{"formula": "reaction Rh(C2H4)2(Cp)* → Rh(C2H4)(Cp)* + C2H4* on Rh(111) precovered with 12.7 H per nm²", "case": "1.57 nm² cell", "xc": "RPBE//rev-vdW-DF2", "remark": "only an estimate, as no saddle converged; the reactant is unbound in this method, so this means little", "activation barrier from the adsorbed reactant [eV]": 0.95}